PtAl [#198], freestanding [100]-oriented nanowire, 0.55 nm in diameter,, 8 atoms per repeat, as Al4Pt4 / PBEsol + non-self-consistent spin-orbit coupling on rescaled r²SCAN geometries (remark: partly reconstructed from the ideal cut) / g(E$_{F}$), electronic density of states per atom at the Fermi level 0.475 states/(eV atom)
Ir [#225], freestanding [100]-oriented nanowire, 0.65 nm in diameter,, 9 atoms per repeat / DFT-r2SCAN (remark: magnetic here, unlike the bulk, perhaps spuriously; functionals differ widely on its moments; its moments gain little, and may vanish with more k-points; a lower magnetic state may have been missed) / g(E$_{F}$), electronic density of states per atom at the Fermi level 0.815 states/(eV atom)
Pt [Fm-3m], free-standing 1.18 nm thick (100) film, 6 atomic layers / RPBE on rescaled PBEsol geometries / g(E$_{F}$), electronic density of states per atom at the Fermi level 2.17 states/(eV atom)
WSi$_{2}$ [#139], boron atoms randomly occupying silicon lattice sites, 5.8 per 100 lattice sites, or 9% of the Si sites / DFT-PBEsol / g(E$_{F}$), electronic density of states per atom at the Fermi level 0.27 states/(eV atom)
NiSi [#62], nickel atoms randomly occupying silicon lattice sites, 12.0 per 100 lattice sites, or 24% of the Si sites / r²SCAN on PBEsol geometries (remark: the lattice partly rebuilt itself on relaxing; a cell changed shape, which a film might not allow) / g(E$_{F}$), electronic density of states per atom at the Fermi level 0.43 states/(eV atom)
NiSi$_{2}$ [#225], disorder due to antisite defects, long-range order parameter 0.50, where 1 is ordered and 0 random / r²SCAN on PBEsol geometries (remark: a cell changed shape, which a film might not allow; not fully relaxed) / g(E$_{F}$), electronic density of states per atom at the Fermi level 0.32 states/(eV atom) / per-atom energy increase over the pristine crystal 0.234 eV per atom
TiSi [#62], disorder due to antisite defects, long-range order parameter 0.75, where 1 is ordered and 0 random / r²SCAN on PBEsol geometries (remark: run without spin, though such a defect may be magnetic; the lattice partly rebuilt itself on relaxing; a cell changed shape, which a film might not allow) / g(E$_{F}$), electronic density of states per atom at the Fermi level 0.56 states/(eV atom) / per-atom energy increase over the pristine crystal 0.303 eV per atom
TiSi2 [Fddd], randomly placed P atoms on Si sites, 6.2 per 100 lattice sites, or 9% of the Si sites / DFT-PBEsol / g(E$_{F}$), electronic density of states per atom at the Fermi level 0.30 states/(eV atom)
CoAl [#221], aluminum atoms randomly occupying cobalt lattice sites, 2.8 per 100 lattice sites, or 6% of the Co sites / r²SCAN on PBEsol geometries / g(E$_{F}$), electronic density of states per atom at the Fermi level 0.44 states/(eV atom)
Ru [#194], freestanding [2-1-10]-oriented nanowire, 0.8 nm in diameter,, 10 atoms per repeat / DFT-r2SCAN (remark: magnetic here, unlike the bulk, perhaps spuriously; functionals differ widely on its moments) / g(E$_{F}$), electronic density of states per atom at the Fermi level 1.08 states/(eV atom)
TiAl [#123], freestanding [001]-oriented nanowire, 0.45 nm in diameter,, indices of the four-atom cell, 4 atoms per repeat, as Al2Ti2 / PBEsol on rescaled r²SCAN geometries / g(E$_{F}$), electronic density of states per atom at the Fermi level 0.602 states/(eV atom)
CoSi$_{2}$ [#225], free-standing (111) slab, 1.74 nm thick,, 17 atomic layers, both faces Si-terminated and cut 1.53 Å above the next Si layer / PBEsol on rescaled r²SCAN geometries / g(E$_{F}$), electronic density of states per atom at the Fermi level 0.352 states/(eV atom)
Mo [#229], phosphorus atoms randomly occupying molybdenum lattice sites, 6.0 per 100 lattice sites / r²SCAN on PBEsol geometries / g(E$_{F}$), electronic density of states per atom at the Fermi level 0.56 states/(eV atom)
TaN [Fm-3m], randomly placed Al atoms on Ta sites, 2.9 per 100 lattice sites, or 6% of the Ta sites / LDA on PBEsol geometries (remark: the perfect host distorts too) / g(E$_{F}$), electronic density of states per atom at the Fermi level 0.30 states/(eV atom)
amorphous solid Ti$_{36}$W$_{54}$N$_{10}$, melt-quenched / LDA on PBEsol geometries (remark: its elements have begun to separate, so it may depend on the cell's size; a learned potential made the glass) / total DOS per atom at the Fermi energy 0.86 states/(eV atom)
amorphous Ru35Si65, melt-quenched / LDA on PBEsol geometries (remark: a learned potential made the glass) / total DOS per atom at the Fermi energy 0.26 states/(eV atom)
IrAl [#221], chlorine atoms randomly occupying iridium lattice sites, 2.8 per 100 lattice sites, or 6% of the Ir sites / DFT-PBEsol (remark: many defects may have changed form on relaxing) / g(E$_{F}$), electronic density of states per atom at the Fermi level 0.17 states/(eV atom)
CoSi [#198], freestanding [100]-oriented nanowire, 1.21 nm in diameter,, 48 atoms per repeat, as Co24Si24 / DFT-r2SCAN (remark: magnetic here, unlike the bulk, perhaps spuriously; functionals differ widely on its moments) / g(E$_{F}$), electronic density of states per atom at the Fermi level 0.341 states/(eV atom)
Ta$_{2}$N [#164], silicon atoms randomly occupying tantalum lattice sites, 12.1 per 100 lattice sites, or 18% of the Ta sites / DFT-PBEsol (remark: the lattice partly rebuilt itself on relaxing; a cell changed shape, which a film might not allow) / g(E$_{F}$), electronic density of states per atom at the Fermi level 0.40 states/(eV atom)
ZrN [#225], chlorine atoms randomly occupying nitrogen lattice sites, 5.8 per 100 lattice sites, or 12% of the N sites / LDA on PBEsol geometries / g(E$_{F}$), electronic density of states per atom at the Fermi level 0.35 states/(eV atom)
Co [#194], N atoms dispersed at random in the lattice interstices, 3.1 per 100 lattice sites, begun with parallel moments / LDA on PBEsol geometries / g(E$_{F}$), electronic density of states per atom at the Fermi level 0.89 states/(eV atom)
Rh [Fm-3m], free-standing 0.66 nm thick (111) film, 3 atomic layers, with 8 N atoms/nm² adsorbed in an ordered layer on the top face / RPBE on rescaled r²SCAN geometries (remark: functionals differ widely on its moments) / Fermi-level DOS normalized per conductor atom 1.74 states/(eV atom)
Au [#225], free-standing (111) slab, 1.19 nm thick,, 5 atomic layers / RPBE on rescaled r²SCAN geometries / g(E$_{F}$), electronic density of states per atom at the Fermi level 0.322 states/(eV atom)
Mo$_{2}$N [#141], hydrogen atoms randomly occupying nitrogen lattice sites, 12.0 per 100 lattice sites, or 36% of the N sites / LDA on PBEsol geometries (remark: the perfect host distorts too; even the perfect host changes shape in PBEsol, so it may not keep this structure) / g(E$_{F}$), electronic density of states per atom at the Fermi level 0.53 states/(eV atom)
Nb [Im-3m], free-standing 1.17 nm thick (110) film, 5 atomic layers / DFT-r2SCAN / g(E$_{F}$), electronic density of states per atom at the Fermi level 1.28 states/(eV atom)
Ti [#194], phosphorus atoms randomly occupying titanium lattice sites, 12.0 per 100 lattice sites / LDA on PBEsol geometries (remark: the lattice partly rebuilt itself on relaxing; a cell changed shape, which a film might not allow) / g(E$_{F}$), electronic density of states per atom at the Fermi level 1.2 states/(eV atom)
RhAl [#221], C atoms dispersed at random in the lattice interstices, 11.8 per 100 lattice sites / DFT-PBEsol (remark: a cell changed shape, which a film might not allow; not fully relaxed) / g(E$_{F}$), electronic density of states per atom at the Fermi level 0.35 states/(eV atom)
Al8Mo3 [C2/m], randomly placed Mo atoms on Al sites, 6.1 per 100 lattice sites, or 8% of the Al sites / DFT-PBEsol / g(E$_{F}$), electronic density of states per atom at the Fermi level 0.34 states/(eV atom)
Al$_{3}$Sc [#221], freestanding [111]-oriented nanowire, 0.93 nm in diameter,, 28 atoms per repeat, as Al21Sc7 / PBEsol on rescaled r²SCAN geometries (remark: run without spin, though it may be magnetic) / g(E$_{F}$), electronic density of states per atom at the Fermi level 0.647 states/(eV atom)
MoSi$_{2}$ [#139], free-standing (110) slab, 1.81 nm thick,, 8 atomic layers, with 5.6 N atoms/nm² adsorbed in an ordered layer on the top face / PBEsol on rescaled r²SCAN geometries / Fermi-level DOS normalized per conductor atom 0.284 states/(eV atom)
Pd$_{2}$Si [#189], free-standing (10-10) slab, 0.56 nm thick,, 7 atomic layers, both faces Pd-terminated and cut 0.34 Å above the next Si layer / PBEsol on rescaled r²SCAN geometries / g(E$_{F}$), electronic density of states per atom at the Fermi level 0.281 states/(eV atom)
Ta$_{2}$Si [#140], randomly located silicon vacancy defects (V_Si), 6.2 per 100 lattice sites, or 19% of the Si sites / r²SCAN on PBEsol geometries / g(E$_{F}$), electronic density of states per atom at the Fermi level 0.63 states/(eV atom)